Computed values

r2SCAN+SOC run on AlAuMnRu in F-43m finished: density of states within about 0.2 eV of the Fermi energy = 0.401 states/eV per atom, largest local spin magnetic moment μ_spin = 3.894 Bohr magnetons, maximum absolute m_orb over all atomic sites = 0.034 Bohr magnetons
PET-MAD-S 1.6 (machine-learned potential) run on SrMg2Al2 in I4/mmm, on the lattice of SrMg2In2 (remark: doubtful: it relaxed to a cell whose proportions differ from the given one's by over 8%; without LO-TO splitting) finished: top zone-centre optical mode = 247 cm-1
DFT-LDA run on HRbS in Cmcm, -1% biaxial strain parallel to (001) finished: average volume per atom = 23 Å3/atom
OFR2 run on Ti2NbMoN4 in P-6m2 finished: density of states within about 0.2 eV of the Fermi energy = 0.629 states/eV per atom
HSE06 hybrid DFT run on BiSbNb2O8 in Cm (remark: doubtful: the cell and its end members may not have kept one structure) finished: enthalpy of mixing ΔH_mix from the Cmc21 end members BiNbO4 and SbNbO4 = 11.30 meV per atom
PBEsol+D3(BJ) run on Cl4H2LiRb in I422 finished: hole eff. mass (directional harmonic avg.) = 1.186 m_0
HSE06 hybrid DFT run on TiNiCoAl in F-43m, at 8 GPa (remark: without LO-TO splitting) finished: top zone-centre optical mode = 360 cm-1
r2SCAN meta-GGA run on CuIn2O4 in I4/mmm (remark: without LO-TO splitting) finished: top zone-centre optical mode = 772 cm-1